DD-PBE0 on HSE06 geometries predicts that a Mo substitutional on Ti (Mo_Ti) in tetragonal SrTiO3 (charge +1, spin 1/2, about C1 symmetry, nucleus: Mo with 6 O at 1.86 to 2.02 Å, part of the defect and with the most spin) (remark: not checked against measurements; some of the distortion may be the host's own) has a C_Q(⁹⁵Mo) of -0.31 MHz.